{"compound": "As1 In3 P2", "space_group": "Cc", "method": "r2SCAN with spin–orbit coupling", "remark": "The undoped crystal's own electrons and holes change the coefficient by 10 μV/K or more up to 10¹⁸ per cm³ at 900 K, and the second set's often at heavier doping and lower temperature too. Those values hang on the gap, and on giving electrons and holes the same relaxation time. r2SCAN usually makes a gap too narrow. HSE06 gives these bands a gap of 1.02 eV", "relaxation-time-normalized electrical conductivity of the undoped crystal at 600 K [×10¹⁸ per Ω m s]": 0.0035, "relaxation-time-normalized electrical conductivity of the undoped crystal at 900 K [×10¹⁸ per Ω m s]": 0.065}
{"compound": "Ag2 Ge1 S1 Se2", "space_group": "Cmc2_1", "method": "r2SCAN with spin–orbit coupling", "remark": "The undoped crystal's own electrons and holes change the coefficient by 10 μV/K or more up to 10¹⁸ per cm³ at 600 K and up to 10¹⁹ at 900 K, and the second set's often at heavier doping and lower temperature too. Those values, of which some even have their sign reversed, hang on the gap, and on giving electrons and holes the same relaxation time. r2SCAN usually makes a gap too narrow. HSE06 gives these bands a gap of 1.05 eV", "relaxation-time-normalized electrical conductivity of the undoped crystal at 300 K [×10¹⁸ per Ω m s]": 0.00014, "relaxation-time-normalized electrical conductivity of the undoped crystal at 600 K [×10¹⁸ per Ω m s]": 0.039, "relaxation-time-normalized electrical conductivity of the undoped crystal at 900 K [×10¹⁸ per Ω m s]": 0.31}
{"compound": "C2 Ni1 Sr1", "space_group": "Amm2", "method": "r2SCAN with spin–orbit coupling", "remark": "The undoped crystal's own electrons and holes change the coefficient by 10 μV/K or more up to 10¹⁹ per cm³ at 300 K, up to 10²⁰ at 600 K and up to 10²¹ at 900 K, and the second set's often at heavier doping and lower temperature too. Those values, of which some even have their sign reversed, hang on the gap, and on giving electrons and holes the same relaxation time. r2SCAN usually makes a gap too narrow. HSE06 gives these bands a gap of 0.51 eV", "σa/τ (undoped, 300 K) [×10¹⁸ per Ω m s]": 0.24, "σa/τ (undoped, 600 K) [×10¹⁸ per Ω m s]": 2.3, "σa/τ (undoped, 900 K) [×10¹⁸ per Ω m s]": 6.7, "intrinsic b-axis conductivity per unit relaxation time (σb/τ) at T = 300 K [×10¹⁸ per Ω m s]": 0.18, "intrinsic b-axis conductivity per unit relaxation time (σb/τ) at T = 600 K [×10¹⁸ per Ω m s]": 1.8, "intrinsic b-axis conductivity per unit relaxation time (σb/τ) at T = 900 K [×10¹⁸ per Ω m s]": 5.4}
{"compound": "ScSnSe3", "space_group": "Cmc21", "method": "r2SCAN with spin–orbit coupling", "remark": "The undoped crystal's own electrons and holes change the coefficient by 10 μV/K or more up to 10²¹ per cm³ at 300 K, up to 10²¹ at 600 K and up to 10²¹ at 900 K, and the second set's often at heavier doping and lower temperature too. Those values, of which some even have their sign reversed, hang on the overlap, and on giving electrons and holes the same relaxation time. r2SCAN can close a real gap. HSE06 gives these bands no gap", "relaxation-time-normalized electrical conductivity of the undoped crystal at 300 K [×10¹⁸ per Ω m s]": 120, "relaxation-time-normalized electrical conductivity of the undoped crystal at 600 K [×10¹⁸ per Ω m s]": 120, "relaxation-time-normalized electrical conductivity of the undoped crystal at 900 K [×10¹⁸ per Ω m s]": 120}
{"compound": "Cu3 Na1 Te2", "space_group": "R-3m", "method": "r2SCAN with spin–orbit coupling", "remark": "The undoped crystal's own electrons and holes change the coefficient by 10 μV/K or more up to 10¹⁸ per cm³ at 600 K and up to 10¹⁹ at 900 K, and the second set's often at heavier doping and lower temperature too. Those values, of which some even have their sign reversed, hang on the gap, and on giving electrons and holes the same relaxation time. r2SCAN usually makes a gap too narrow. HSE06 gives these bands a gap of 0.79 eV", "relaxation-time-normalized electrical conductivity of the undoped crystal at 300 K [×10¹⁸ per Ω m s]": 0.00038, "relaxation-time-normalized electrical conductivity of the undoped crystal at 600 K [×10¹⁸ per Ω m s]": 0.054, "relaxation-time-normalized electrical conductivity of the undoped crystal at 900 K [×10¹⁸ per Ω m s]": 0.38}
{"compound": "AuSn2As3", "space_group": "Cc", "method": "r2SCAN with spin–orbit coupling", "remark": "The undoped crystal's own electrons and holes change the coefficient by 10 μV/K or more up to 10²⁰ per cm³ at 300 K, up to 10²⁰ at 600 K and up to 10²¹ at 900 K, and the second set's often at heavier doping and lower temperature too. Those values, of which some even have their sign reversed, hang on the overlap, and on giving electrons and holes the same relaxation time. r2SCAN can close a real gap. HSE06 gives these bands no gap", "relaxation-time-normalized electrical conductivity of the undoped crystal along its most conductive axis at 300 K [×10¹⁸ per Ω m s]": 56, "relaxation-time-normalized electrical conductivity of the undoped crystal along its most conductive axis at 600 K [×10¹⁸ per Ω m s]": 59, "relaxation-time-normalized electrical conductivity of the undoped crystal along its most conductive axis at 900 K [×10¹⁸ per Ω m s]": 66, "undoped electrical conductivity over relaxation time along the second principal axis at 300 K [×10¹⁸ per Ω m s]": 27, "undoped electrical conductivity over relaxation time along the second principal axis at 600 K [×10¹⁸ per Ω m s]": 31, "undoped electrical conductivity over relaxation time along the second principal axis at 900 K [×10¹⁸ per Ω m s]": 37}
{"compound": "As1 Au1 Ge1", "space_group": "C2", "method": "r2SCAN with spin–orbit coupling", "remark": "The undoped crystal's own electrons and holes change the coefficient by 10 μV/K or more up to 10¹⁹ per cm³ at 600 K and up to 10²⁰ at 900 K, and the second set's often at heavier doping and lower temperature too. Those values hang on the gap, and on giving electrons and holes the same relaxation time. r2SCAN usually makes a gap too narrow. HSE06 gives these bands a gap of 0.46 eV", "relaxation-time-normalized electrical conductivity of the undoped crystal along its most conductive axis at 300 K [×10¹⁸ per Ω m s]": 0.020, "relaxation-time-normalized electrical conductivity of the undoped crystal along its most conductive axis at 600 K [×10¹⁸ per Ω m s]": 0.92, "relaxation-time-normalized electrical conductivity of the undoped crystal along its most conductive axis at 900 K [×10¹⁸ per Ω m s]": 4.7, "undoped electrical conductivity over relaxation time along the second principal axis at 300 K [×10¹⁸ per Ω m s]": 0.013, "undoped electrical conductivity over relaxation time along the second principal axis at 600 K [×10¹⁸ per Ω m s]": 0.55, "undoped electrical conductivity over relaxation time along the second principal axis at 900 K [×10¹⁸ per Ω m s]": 2.7}
{"compound": "AgIO4", "space_group": "I41/a", "method": "HSE06 with spin–orbit coupling", "σa/τ (undoped, 900 K) [×10¹⁸ per Ω m s]": 0.00081, "c-axis electrical conductivity per relaxation time σ/τ of the undoped material at 900 K [×10¹⁸ per Ω m s]": 0.00073}
{"compound": "ordered Ba0.5Sr0.5AgSF", "space_group": "P4mm", "method": "r2SCAN with spin–orbit coupling", "σa/τ (undoped, 900 K) [×10¹⁸ per Ω m s]": 0.00017, "c-axis electrical conductivity per relaxation time σ/τ of the undoped material at 900 K [×10¹⁸ per Ω m s]": 7.9e-05}
{"compound": "Ba3 P4 Si2", "space_group": "C2/c", "method": "r2SCAN with spin–orbit coupling", "remark": "The undoped crystal's own electrons and holes change the coefficient by 10 μV/K or more up to 10¹⁹ per cm³ at 900 K, and the second set's often at heavier doping and lower temperature too. Those values, of which some even have their sign reversed, hang on the gap, and on giving electrons and holes the same relaxation time. r2SCAN usually makes a gap too narrow. HSE06 gives these bands a gap of 1.24 eV", "relaxation-time-normalized electrical conductivity of the undoped crystal along its most conductive axis at 600 K [×10¹⁸ per Ω m s]": 0.0021, "relaxation-time-normalized electrical conductivity of the undoped crystal along its most conductive axis at 900 K [×10¹⁸ per Ω m s]": 0.062, "undoped electrical conductivity over relaxation time along the second principal axis at 600 K [×10¹⁸ per Ω m s]": 0.0020, "undoped electrical conductivity over relaxation time along the second principal axis at 900 K [×10¹⁸ per Ω m s]": 0.060, "lowest principal conductivity over scattering time at 600 K without doping [×10¹⁸ per Ω m s]": 0.00051, "lowest principal conductivity over scattering time at 900 K without doping [×10¹⁸ per Ω m s]": 0.019}
{"compound": "Mg1 Nb4 O10", "space_group": "P1", "method": "r2SCAN with spin–orbit coupling", "remark": "The undoped crystal's own electrons and holes change the coefficient by 10 μV/K or more up to 10¹⁹ per cm³ at 600 K and up to 10²⁰ at 900 K, and the second set's often at heavier doping and lower temperature too. Those values, of which some even have their sign reversed, hang on the gap, and on giving electrons and holes the same relaxation time. r2SCAN usually makes a gap too narrow. HSE06 gives these bands a gap of 1.26 eV", "relaxation-time-normalized electrical conductivity of the undoped crystal at 300 K [×10¹⁸ per Ω m s]": 0.00013, "relaxation-time-normalized electrical conductivity of the undoped crystal at 600 K [×10¹⁸ per Ω m s]": 0.070, "relaxation-time-normalized electrical conductivity of the undoped crystal at 900 K [×10¹⁸ per Ω m s]": 0.65}
{"compound": "Zr2Pd2AlBi", "space_group": "I-42d", "method": "HSE06 with spin–orbit coupling", "σa/τ (undoped, 600 K) [×10¹⁸ per Ω m s]": 0.014, "σa/τ (undoped, 900 K) [×10¹⁸ per Ω m s]": 0.25, "c-axis electrical conductivity per relaxation time σ/τ of the undoped material at 600 K [×10¹⁸ per Ω m s]": 0.0095, "c-axis electrical conductivity per relaxation time σ/τ of the undoped material at 900 K [×10¹⁸ per Ω m s]": 0.18}
{"compound": "Ag2 As1 Cu1 Se4", "space_group": "I-4", "method": "r2SCAN with spin–orbit coupling", "remark": "The undoped crystal's own electrons and holes change the coefficient by 10 μV/K or more up to 10¹⁹ per cm³ at 300 K, up to 10²⁰ at 600 K and up to 10²⁰ at 900 K, and the second set's often at heavier doping and lower temperature too. Those values, of which some even have their sign reversed, hang on the gap, and on giving electrons and holes the same relaxation time. r2SCAN can close a real gap. HSE06 gives these bands a gap of 0.41 eV", "relaxation-time-normalized electrical conductivity of the undoped crystal at 300 K [×10¹⁸ per Ω m s]": 0.74, "relaxation-time-normalized electrical conductivity of the undoped crystal at 600 K [×10¹⁸ per Ω m s]": 2.7, "relaxation-time-normalized electrical conductivity of the undoped crystal at 900 K [×10¹⁸ per Ω m s]": 6.1}
{"compound": "O2 Sc2 Te1", "space_group": "I4/mmm", "method": "HSE06 with spin–orbit coupling", "σa/τ (undoped, 300 K) [×10¹⁸ per Ω m s]": 0.00044, "σa/τ (undoped, 600 K) [×10¹⁸ per Ω m s]": 0.19, "σa/τ (undoped, 900 K) [×10¹⁸ per Ω m s]": 1.7, "c-axis electrical conductivity per relaxation time σ/τ of the undoped material at 300 K [×10¹⁸ per Ω m s]": 8.5e-06, "c-axis electrical conductivity per relaxation time σ/τ of the undoped material at 600 K [×10¹⁸ per Ω m s]": 0.0033, "c-axis electrical conductivity per relaxation time σ/τ of the undoped material at 900 K [×10¹⁸ per Ω m s]": 0.027}
{"compound": "S1 Se2 Zr1", "space_group": "P2_1/m", "method": "HSE06 with spin–orbit coupling", "relaxation-time-normalized electrical conductivity of the undoped crystal along its most conductive axis at 600 K [×10¹⁸ per Ω m s]": 0.00030, "relaxation-time-normalized electrical conductivity of the undoped crystal along its most conductive axis at 900 K [×10¹⁸ per Ω m s]": 0.031, "undoped electrical conductivity over relaxation time along the second principal axis at 600 K [×10¹⁸ per Ω m s]": 5.3e-05, "undoped electrical conductivity over relaxation time along the second principal axis at 900 K [×10¹⁸ per Ω m s]": 0.0058, "lowest principal conductivity over scattering time at 600 K without doping [×10¹⁸ per Ω m s]": 9.5e-06, "lowest principal conductivity over scattering time at 900 K without doping [×10¹⁸ per Ω m s]": 0.00069}
{"compound": "ordered Mg0.5Cd0.5SiP2", "space_group": "I-4", "method": "r2SCAN with spin–orbit coupling", "relaxation-time-normalized electrical conductivity of the undoped crystal at 900 K [×10¹⁸ per Ω m s]": 0.00018}